DFT results

| crystal | space group | functional | remark | maximum local moment m_max [μ_B] | Js [T] | abs((N_↑ − N_↓)/(N_↑ + N_↓)) at EF [%] | energy advantage of parallel spin alignment over the best alternative arrangement [meV per magnetic atom] |
|---|---|---|---|---|---|---|---|
| PtPd2Fe | P4/mmm | r2SCAN meta-GGA | - | 3.56 | 0.92 | 41 | 28 |
| Sn6Mn6Tm | P6/mmm | r2SCAN meta-GGA | 4f moments left out | 3.62 | 0.00 | 0.0 | -6 |